{"formula": "bare Ru(0001)", "case": "reaction [C6H15O3Si]* + Ru(EtCp)2 → EtCp* + [C6H15O3Si]Ru(EtCp)* (Ru(EtCp)2 = bis(ethylcyclopentadienyl)ruthenium) at a full inhibitor layer of trimethoxy(propyl)silane (bound by Si(nPr)(OMe)3 → SiC6H15O3* + ½ H2; 1.9 per nm²), 1.57 nm² cell", "xc": "rev-vdW-DF2//r2SCAN+rVV10", "remark": "not checked against measurements", "energy change of reaction from isolated reactants to adsorbed products [eV]": 2.20}